Simulation summary

Ba₂MnNiO₆ (No. 123), +0.5% uniaxial strain along [110] | DFT (PBEsol) | net magnetization 0.41 μB/atom
Mn2AsPS6, sheet, +6% biaxial strain in its plane | SCAN | net magnetization 0.80 μB/atom
sodium chromite (NaCrO₂) (No. 12) | rSCAN | net magnetization 0.00 μB/atom
FeCo7 (P4/mmm), -0.5% uniaxial strain along [100] | DFT (PBEsol) | net magnetization 1.73 μB/atom
RuCoNiAl (No. 216) | DFT (PBEsol) | net magnetization 0.47 μB/atom
K₂LiFeF₆ (No. 164) | AM05 | net magnetization 0.50 μB/atom
Na₄CuPdF₈ (No. 2), +2.4% biaxial strain in the (001) plane, other dimensions held | DFT (r2SCAN) | net magnetization 0.07 μB/atom
AgCrHfS₄ (No. 10), +1.6% uniaxial strain along [100], other dimensions held | DFT (PBEsol) | net magnetization 0.43 μB/atom
Na₃AgMnO₃ (No. 9) | PBE+U | net magnetization 0.00 μB/atom
BaMn₃O₄ (No. 167) | DFT (r2SCAN) | net magnetization 0.00 μB/atom
LaScFe₄ (No. 216) | RPBE | net magnetization 1.25 μB/atom
Ni2WSn (Fm-3m), on the lattice of Ni2MnSn | PW91 | net magnetization 0.00 μB/atom
cubic potassium hexabromorhenate(IV) (No. 225), +2% biaxial strain in the (111) plane | optB86b-vdW (remark: not the ground state) | net magnetization 0.33 μB/atom
Mn₂OS (No. 11) | mBJ | net magnetization 0.00 μB/atom
LaYCr2O6 (R3), at 7.5 GPa | PBE0 | net magnetization 0.00 μB/atom
Gd2O3 (Ia-3) | DFT (r2SCAN) | net magnetization 2.80 μB/atom